{"formula": "InZn₂AgTe₄", "sg": "I4̄, no. 82", "case": "temperature: 300", "xc": "Boltzmann equation in r2SCAN", "average κ_L at 300 K (BTE, r2SCAN) [W m⁻¹ K⁻¹]": 3.80, "κ_lat along the lowest-conductivity axis (T = 300 K, r²SCAN) [W m⁻¹ K⁻¹]": 3.73, "lattice thermal conductivity anisotropy κ_max/κ_min at 300 K (r2SCAN)": 1.03, "average frequency-normalised phonon broadening at 300 K at the r2SCAN level [%]": 1.6, "proportion of κ_L due to wave-like phonon tunnelling at 300 K (Boltzmann equation, r2SCAN) [%]": 2.25}
{"formula": "BiSc3Te2", "sg": "Immm", "xc": "fully quasi-harmonic phonons in HSE06 (with r2SCAN's k-mesh correction)", "α_V/3 (300 K, full QHA, HSE06) [ppm/°C]": 15.6}
{"formula": "InHf₃N", "sg": "Cmcm, no. 63", "xc": "Eliashberg theory (on r2SCAN's linear response, with PBEsol's spin-orbit correction)", "r2SCAN electronic specific heat coefficient γ, including any spin-orbit correction [mJ/(mol K²)]": 6.74, "anisotropic Migdal–Eliashberg critical temperature T_c (r²SCAN, SOC-corrected where applicable) [K]": 0.1, "electron-phonon coupling parameter λ_el-ph": 0.36, "r2SCAN-based isotropic Migdal–Eliashberg critical temperature corrected for spin-orbit interaction where applicable [K]": 0.1, "r2SCAN London penetration depth λ_L in the clean limit, including any SOC correction [nm]": 62, "intrinsic coherence length ξ_0 (r²SCAN, SOC-corrected where applicable) [nm]": 4158}
{"formula": "Ni₄MgSc₃", "sg": "R3̄m, no. 166", "xc": "Meep, on r2SCAN", "dense-line contrast of the mask [%]": 93.4, "mask-induced best-focus difference between two pitches [nm]": 13.2}
{"formula": "Ga₂AgLiTe₄", "sg": "I4̄, no. 82", "xc": "r²SCAN", "magnetization M [Bohr magnetons per atom]": 0.0}
{"formula": "B1 YbTe", "expt.": "bulk modulus = 46 GPa (298 K)", "xc": "r²SCAN", "bulk elastic modulus [GPa]": 42}
{"formula": "BaSrO2", "sg": "R-3m", "xc": "BSE on r2SCAN", "O K-edge XLD [Mb]": 0.47, "BSE core-exciton binding energy of the first O K-edge peak [eV]": -1.3}
{"formula": "ordered Hf₀.₅Zr₀.₅N", "sg": "R3̄m, no. 166", "xc": "r²SCAN", "spin polarization P of the electric current (P < 0 for minority spin) [%]": 0.00, "minimum plasma energy ħω_p over all directions [eV]": 7.07, "maximum plasma frequency over all directions [eV]": 8.13, "ρλ [10⁻¹⁶ Ω m²]": 8.0, "resistivity–mean free path product along the most favorable axis [10⁻¹⁶ Ω m²]": 7.5, "(ρλ)_max (worst axis) [10⁻¹⁶ Ω m²]": 9.1}